Calculated properties

LaScAl2O6 in Imm2, (100) surface, 5.3 Å film; PET-OMat-S (machine-learned potential) (remark: doubtful: the cells may differ in a second way, such as a distortion that only some of them made, so their differences needn't come from the stated change); γ<sub>surf</sub>: 1.0 J m⁻²
D022 Al<sub>3</sub>Ti in #139, (100) face, t<sub>film</sub> = 5.7 Å; DFT (LDA); γ<sub>surf</sub>: 2.1 J m⁻²
TaAlCSi in #160, (11-20) face, t<sub>film</sub> = 6.1 Å; DFT-r2SCAN (remark: doubtful: it includes the strain energy of another functional's geometry); γ<sub>surf</sub>: 1.9 J m⁻²
PbCaS<sub>2</sub> in #166, (11-20) face, t<sub>film</sub> = 6.1 Å; DFT-PBE (remark: doubtful: it includes the strain energy of another functional's geometry); γ<sub>surf</sub>: 0.8 J m⁻²
rutile MoO2 in P42/mnm, (100) surface, 9.3 Å film; DFT-PBE; γ<sub>surf</sub>: 1.2 J m⁻²
Sn<sub>2</sub>AuPd<sub>2</sub> in #156, (11-20) face, t<sub>film</sub> = 4.4 Å; DFT-PBEsol; γ<sub>surf</sub>: 0.9 J m⁻²
cubic PdSe<sub>2</sub>, (001) face, t<sub>film</sub> = 6.3 Å; DFT-PBE; γ<sub>surf</sub>: 0.2 J m⁻²
ilmenite-type NbLiO<sub>3</sub> in #148, (0001) face, t<sub>film</sub> = 4.7 Å; PET-OMat-S (machine-learned potential); γ<sub>surf</sub>: 0.2 J m⁻²
BiTlTe<sub>2</sub> in #166, (10-10) face, t<sub>film</sub> = 7.9 Å; DFT-r2SCAN; γ<sub>surf</sub>: 0.3 J m⁻²
Si<sub>2</sub>CGe in #156, (11-20) face, t<sub>film</sub> = 5.2 Å; PET-OMat-S (machine-learned potential); γ<sub>surf</sub>: 0.6 J m⁻²
AlCuH<sub>4</sub> in #65, (100) face, t<sub>film</sub> = 11.8 Å; WC (remark: doubtful: it includes the strain energy of another functional's geometry); γ<sub>surf</sub>: 1.0 J m⁻²
NiCo<sub>2</sub>Si<sub>6</sub> in #164, (11-20) face, t<sub>film</sub> = 7.5 Å; r²SCAN+rVV10; γ<sub>surf</sub>: 2.1 J m⁻²
Sn<sub>2</sub>CuAu in #164, (10-10) face, t<sub>film</sub> = 14.7 Å; DFT-PBE (remark: doubtful: it includes the strain energy of another functional's geometry); γ<sub>surf</sub>: 0.7 J m⁻²
ordered TiSi<sub>0.5</sub>Ge<sub>0.5</sub> in #12, (100) face, t<sub>film</sub> = 8.7 Å; DFT (LDA) (remark: doubtful: it includes the strain energy of another functional's geometry); γ<sub>surf</sub>: 1.4 J m⁻²
ZnHgCdSe<sub>3</sub> in #156, (11-20) face, t<sub>film</sub> = 6.3 Å; PET-MAD-S 1.6 (machine-learned potential); γ<sub>surf</sub>: 0.3 J m⁻²
Cu3Sn in P63/mmc, (0001) surface, 4.3 Å film; DFT-PBE; γ<sub>surf</sub>: 0.9 J m⁻²
MgTe3 in P-421m, (100) surface, 11.7 Å film; PET-OMat-S (machine-learned potential) (remark: doubtful: the cells may differ in a second way, such as a distortion that only some of them made, so their differences needn't come from the stated change); γ<sub>surf</sub>: -0.1 J m⁻²
ordered Cd<sub>0.5</sub>Hg<sub>0.5</sub>S<sub>0.75</sub>Se<sub>0.25</sub> in #156, (11-20) face, t<sub>film</sub> = 10.7 Å; DFT-PBE; γ<sub>surf</sub>: 0.2 J m⁻²
VTa<sub>2</sub>CN<sub>2</sub> in #38, (010) face, t<sub>film</sub> = 18.1 Å; DFT-PBE; γ<sub>surf</sub>: 3.3 J m⁻²
ordered Hg<sub>0.5</sub>Zn<sub>0.5</sub>Se in #156, (11-20) face, t<sub>film</sub> = 4.1 Å; revPBE (remark: doubtful: it includes the strain energy of another functional's geometry); γ<sub>surf</sub>: 0.1 J m⁻²
ZrRuN2 in R-3m, (11-20) surface, 8.3 Å film; PET-OMat-S (machine-learned potential); γ<sub>surf</sub>: 2.5 J m⁻²
face-centered cubic Au, (111) face, t<sub>film</sub> = 16.8 Å; DFT (LDA) (remark: doubtful: it includes the strain energy of another functional's geometry); γ<sub>surf</sub>: 1.2 J m⁻² [observed: Au (Fm-3m): mean surface energy 1.41 J/m² (at melting point, in vacuum, zero creep)]
Ti<sub>2</sub>N<sub>2</sub>O in #36, (010) face, t<sub>film</sub> = 9.0 Å; MACE-MPA-0 (machine-learned potential); γ<sub>surf</sub>: 1.2 J m⁻²
TiO2-II in Pbcn, (001) surface, 4.9 Å film; PBE+U; γ<sub>surf</sub>: 1.1 J m⁻² [observed: TiO2 (rutile, P42/mnm): mean surface energy 2.2 J/m² (calorimetry)]